DFT results

Formula & Symmetry & Theory & Result \\
\hline
Cu$_{4}$Au & I4/m & r²SCAN & N_3d(E$_{F}$) of Cu in states/(eV·Cu atom) 0.097; N_5d(E$_{F}$) of Au in states/(eV·Au atom) 0.079 \\
Pb$_{6}$Sb$_{2}$AsI$_{3}$ & C2/m & r2SCAN+rVV10 & N_5p(E$_{F}$) of I in states/(eV·I atom) 0.00 \\
Y4C2Te & R-3m & r2SCAN+rVV10 & N_4d(E$_{F}$) of Y in states/(eV·Y atom) 0.60; N_2p(E$_{F}$) of C in states/(eV·C atom) 0.075; N_5s(E$_{F}$) of Te in states/(eV·Te atom) 0.001; N_5p(E$_{F}$) of Te in states/(eV·Te atom) 0.058 \\
Ba$_{2}$PtZn$_{7}$ & P-4m2 & r²SCAN & N_5d(E$_{F}$) of Ba in states/(eV·Ba atom) 0.95; N_5d(E$_{F}$) of Pt in states/(eV·Pt atom) 0.22; N_3d(E$_{F}$) of Zn in states/(eV·Zn atom) 0.007 \\
Pd$_{5}$Au$_{6}$Zn & Cmmm & r²SCAN & N_4d(E$_{F}$) of Pd in states/(eV·Pd atom) 0.43; N_5d(E$_{F}$) of Au in states/(eV·Au atom) 0.12; N_3d(E$_{F}$) of Zn in states/(eV·Zn atom) 0.003 \\
SmFe2Ge2 & I4/mmm & r²SCAN & N_5d(E$_{F}$) of Sm in states/(eV·Sm atom) 0.36; N_3d(E$_{F}$) of Fe in states/(eV·Fe atom) 0.50; N_4s(E$_{F}$) of Ge in states/(eV·Ge atom) 0.015; N_4p(E$_{F}$) of Ge in states/(eV·Ge atom) 0.15 \\
TiRhIrAl & F-43m & r²SCAN & N_3d(E$_{F}$) of Ti in states/(eV·Ti atom) 0.64; N_4d(E$_{F}$) of Rh in states/(eV·Rh atom) 0.63; N_5d(E$_{F}$) of Ir in states/(eV·Ir atom) 0.44; N_3p(E$_{F}$) of Al in states/(eV·Al atom) 0.17 \\
ScTe$_{2}$ & Cmcm & r2SCAN+rVV10 & N_3d(E$_{F}$) of Sc in states/(eV·Sc atom) 0.20; N_5s(E$_{F}$) of Te in states/(eV·Te atom) 0.013; N_5p(E$_{F}$) of Te in states/(eV·Te atom) 0.17 \\
Sc$_{2}$Pt$_{3}$Si$_{2}$ & Pbam & r²SCAN & N_3d(E$_{F}$) of Sc in states/(eV·Sc atom) 0.25; N_5d(E$_{F}$) of Pt in states/(eV·Pt atom) 0.090; N_3p(E$_{F}$) of Si in states/(eV·Si atom) 0.13 \\
TaFeIrGa & F-43m & r²SCAN & N_5d(E$_{F}$) of Ta in states/(eV·Ta atom) 0.22; N_3d(E$_{F}$) of Fe in states/(eV·Fe atom) 0.47; N_5d(E$_{F}$) of Ir in states/(eV·Ir atom) 0.24; N_4s(E$_{F}$) of Ga in states/(eV·Ga atom) 0.015; N_4p(E$_{F}$) of Ga in states/(eV·Ga atom) 0.13 \\
BaCu$_{4}$Si$_{2}$ & I4/mcm & r²SCAN & N_5d(E$_{F}$) of Ba in states/(eV·Ba atom) 0.47; N_3d(E$_{F}$) of Cu in states/(eV·Cu atom) 0.15; N_3p(E$_{F}$) of Si in states/(eV·Si atom) 0.59 \\
Y2Au3Ga4Al & P-4m2 & r²SCAN & N_4d(E$_{F}$) of Y in states/(eV·Y atom) 0.64; N_5d(E$_{F}$) of Au in states/(eV·Au atom) 0.087; N_4s(E$_{F}$) of Ga in states/(eV·Ga atom) 0.026; N_4p(E$_{F}$) of Ga in states/(eV·Ga atom) 0.35; N_3p(E$_{F}$) of Al in states/(eV·Al atom) 0.17 \\
Ba2ZnSbS5 & Cmc21 & r2SCAN+rVV10 & N_5d(E$_{F}$) of Ba in states/(eV·Ba atom) 0.098; N_3d(E$_{F}$) of Zn in states/(eV·Zn atom) 0.010; N_5s(E$_{F}$) of Sb in states/(eV·Sb atom) 0.62; N_5p(E$_{F}$) of Sb in states/(eV·Sb atom) 0.030; N_3p(E$_{F}$) of S in states/(eV·S atom) 0.36 \\
La3Cu2Ag4 & C2/m & r²SCAN & N_5d(E$_{F}$) of La in states/(eV·La atom) 1.14; N_4f(E$_{F}$) of La in states/(eV·La atom) 0.14; N_3d(E$_{F}$) of Cu in states/(eV·Cu atom) 0.066; N_4d(E$_{F}$) of Ag in states/(eV·Ag atom) 0.037 \\
La8CoAg2 & C2/m & r²SCAN & N_5d(E$_{F}$) of La in states/(eV·La atom) 0.99; N_4f(E$_{F}$) of La in states/(eV·La atom) 0.10; N_3d(E$_{F}$) of Co in states/(eV·Co atom) 0.32; N_4d(E$_{F}$) of Ag in states/(eV·Ag atom) 0.037 \\
HfTaMn$_{4}$ & P-3m1 & r²SCAN & N_5d(E$_{F}$) of Hf in states/(eV·Hf atom) 0.49; N_5d(E$_{F}$) of Ta in states/(eV·Ta atom) 0.94; N_3d(E$_{F}$) of Mn in states/(eV·Mn atom) 0.45 \\
Sr$_{2}$Cu$_{3}$Al$_{6}$ & P-62m & r²SCAN & N_4d(E$_{F}$) of Sr in states/(eV·Sr atom) 0.35; N_3d(E$_{F}$) of Cu in states/(eV·Cu atom) 0.071; N_3p(E$_{F}$) of Al in states/(eV·Al atom) 0.36 \\
Rb6Au2S & Pnnm & r²SCAN & N_5d(E$_{F}$) of Au in states/(eV·Au atom) 0.001; N_3p(E$_{F}$) of S in states/(eV·S atom) 0.040 \\
Sc12Ni6Sn & Im-3 & r²SCAN & N_3d(E$_{F}$) of Sc in states/(eV·Sc atom) 1.13; N_3d(E$_{F}$) of Ni in states/(eV·Ni atom) 0.49; N_5s(E$_{F}$) of Sn in states/(eV·Sn atom) 0.011; N_5p(E$_{F}$) of Sn in states/(eV·Sn atom) 0.28 \\
β-GdH$_{2}$ & - & r²SCAN & N_5d(E$_{F}$) of Gd in states/(eV·Gd atom) 0.62; N_4f(E$_{F}$) of Gd in states/(eV·Gd atom) 0.028; N_1s(E$_{F}$) of H in states/(eV·H atom) 0.004 \\
Mg$_{6}$PtIn$_{2}$ & P-62m & r²SCAN & N_5d(E$_{F}$) of Pt in states/(eV·Pt atom) 0.13; N_5s(E$_{F}$) of In in states/(eV·In atom) 0.051; N_5p(E$_{F}$) of In in states/(eV·In atom) 0.66 \\
Hf$_{2}$Co & Pnma & r²SCAN & N_5d(E$_{F}$) of Hf in states/(eV·Hf atom) 0.63; N_3d(E$_{F}$) of Co in states/(eV·Co atom) 0.54 \\
Sc$_{4}$Mg$_{3}$Rh & P4/mmm & r²SCAN & N_3d(E$_{F}$) of Sc in states/(eV·Sc atom) 1.05; N_4d(E$_{F}$) of Rh in states/(eV·Rh atom) 0.58 \\
NiAuAl4 & P4/mmm & r²SCAN & N_3d(E$_{F}$) of Ni in states/(eV·Ni atom) 0.27; N_5d(E$_{F}$) of Au in states/(eV·Au atom) 0.064; N_3p(E$_{F}$) of Al in states/(eV·Al atom) 0.35 \\